Calculated properties

H_i in erbium dialuminide (Fd-3m) was studied in r2SCAN (remark: 4f moments left out), where its E_bind (single H interstitial) equals -0.11 eV, its ΔV_rel(H_i) equals 2.3 Å3 and its net spin moment change of the simulation cell after inserting one hydrogen atom equals 0.00 μ_B.
H_i in Al6TbTh2 (P6/mmm) was studied in r2SCAN (remark: 4f moments left out), where its E_bind (single H interstitial) equals 0.41 eV, its ΔV_rel(H_i) equals -2.1 Å3 and its net spin moment change of the simulation cell after inserting one hydrogen atom equals 0.00 μ_B.
H_i in Co3Th (C2/m) was studied in r2SCAN, where its E_bind (single H interstitial) equals 0.23 eV, its ΔV_rel(H_i) equals 2.5 Å3 and its net spin moment change of the simulation cell after inserting one hydrogen atom equals 0.32 μ_B.
H_i in Al2GeSiTc2 (C2) was studied in r2SCAN, where its E_bind (single H interstitial) equals -1.45 eV, its ΔV_rel(H_i) equals 3.9 Å3 and its net spin moment change of the simulation cell after inserting one hydrogen atom equals 0.00 μ_B.
Within r2SCAN, H_i in Al6BaLa (P4/nmm) is found to have an E_bind (single H interstitial) of 0.62 eV, a ΔV_rel(H_i) of -2.0 Å3 and a net spin moment change of the simulation cell after inserting one hydrogen atom of 1.25 μ_B.
Within r2SCAN, H_i in fluorite-type nickel disilicide is found to have an E_bind (single H interstitial) of -1.81 eV, a ΔV_rel(H_i) of 4.2 Å3 and a net spin moment change of the simulation cell after inserting one hydrogen atom of 0.00 μ_B.
H_i in CaMgPd6 (P4/mmm) was studied in r2SCAN, where its E_bind (single H interstitial) equals 0.49 eV, its ΔV_rel(H_i) equals 2.2 Å3 and its net spin moment change of the simulation cell after inserting one hydrogen atom equals 0.00 μ_B.
Interstitial H in AcIr4B4 (P-1) was studied in r2SCAN, where its E_bind (single H interstitial) equals -0.43 eV, its ΔV_rel(H_i) equals 2.0 Å3 and its net spin moment change of the simulation cell after inserting one hydrogen atom equals 0.00 μ_B.
Within r2SCAN, H_i in HoIrRhSi2 (P4/nmm) (remark: 4f moments left out) is found to have an E_bind (single H interstitial) of -0.55 eV, a ΔV_rel(H_i) of 1.8 Å3 and a net spin moment change of the simulation cell after inserting one hydrogen atom of 0.00 μ_B.
H_i in Al2GaNi3 (P-3m1) was studied in r2SCAN, where its E_bind (single H interstitial) equals -0.80 eV, its ΔV_rel(H_i) equals 3.4 Å3 and its net spin moment change of the simulation cell after inserting one hydrogen atom equals 0.00 μ_B.
H_i in AlReSi (I4mm) was studied in r2SCAN, where its E_bind (single H interstitial) equals -1.65 eV, its ΔV_rel(H_i) equals 3.4 Å3 and its net spin moment change of the simulation cell after inserting one hydrogen atom equals 0.00 μ_B.
Within r2SCAN, H_i in SiSn2Zr5 (Cmcm) is found to have an E_bind (single H interstitial) of 0.51 eV, a ΔV_rel(H_i) of -0.8 Å3 and a net spin moment change of the simulation cell after inserting one hydrogen atom of 0.00 μ_B.
Within r2SCAN, H_i in AsCa5Pt2 (I4/mcm) is found to have an E_bind (single H interstitial) of 0.93 eV, a ΔV_rel(H_i) of -2.8 Å3 and a net spin moment change of the simulation cell after inserting one hydrogen atom of 0.00 μ_B.
H_i in NiSc (Pm-3m) was studied in r2SCAN, where its E_bind (single H interstitial) equals 0.55 eV, its ΔV_rel(H_i) equals 2.1 Å3 and its net spin moment change of the simulation cell after inserting one hydrogen atom equals 0.00 μ_B.
H_i in Al2CuNi (Fm-3m) was studied in r2SCAN, where its E_bind (single H interstitial) equals -1.10 eV, its ΔV_rel(H_i) equals 3.3 Å3 and its net spin moment change of the simulation cell after inserting one hydrogen atom equals 0.00 μ_B.
Within r2SCAN, H_i in Pd2TlY5 (I4/mcm) is found to have an E_bind (single H interstitial) of 1.23 eV, a ΔV_rel(H_i) of -0.6 Å3 and a net spin moment change of the simulation cell after inserting one hydrogen atom of -0.70 μ_B.
Within r2SCAN, H_i in C11b PdZr2 is found to have an E_bind (single H interstitial) of 0.74 eV, a ΔV_rel(H_i) of 3.1 Å3 and a net spin moment change of the simulation cell after inserting one hydrogen atom of 0.00 μ_B.
Within r2SCAN, H_i in NiTlY (P-62m) is found to have an E_bind (single H interstitial) of 0.87 eV, a ΔV_rel(H_i) of 2.0 Å3 and a net spin moment change of the simulation cell after inserting one hydrogen atom of 0.00 μ_B.
Within PBEsol, interstitial H in HfIr3B4 (P63/m) is found to have an E_bind (single H interstitial) of -1.42 eV, a ΔV_rel(H_i) of 3.7 Å3 and a net spin moment change of the simulation cell after inserting one hydrogen atom of 0.00 μ_B.
H_i in C14 Mg2Sr was studied in r2SCAN, where its E_bind (single H interstitial) equals 0.31 eV, its ΔV_rel(H_i) equals 0.6 Å3 and its net spin moment change of the simulation cell after inserting one hydrogen atom equals 0.00 μ_B.
H_i in hP12-tungsten diboride was studied in r2SCAN, where its E_bind (single H interstitial) equals -1.49 eV, its ΔV_rel(H_i) equals 1.9 Å3 and its net spin moment change of the simulation cell after inserting one hydrogen atom equals 0.00 μ_B.
Within r2SCAN, interstitial H in ScMg2 (P63/mmc) is found to have an E_bind (single H interstitial) of 0.55 eV, a ΔV_rel(H_i) of 1.0 Å3 and a net spin moment change of the simulation cell after inserting one hydrogen atom of -1.6 μ_B.
Within r2SCAN, H_i in Dy3Ga2Ni6 (Im-3m) (remark: 4f moments left out) is found to have an E_bind (single H interstitial) of 1.12 eV, a ΔV_rel(H_i) of -2.4 Å3 and a net spin moment change of the simulation cell after inserting one hydrogen atom of 0.00 μ_B.
Within r2SCAN, H_i in Al2Ba (P6/mmm) is found to have an E_bind (single H interstitial) of 0.52 eV, a ΔV_rel(H_i) of -3.3 Å3 and a net spin moment change of the simulation cell after inserting one hydrogen atom of 0.89 μ_B.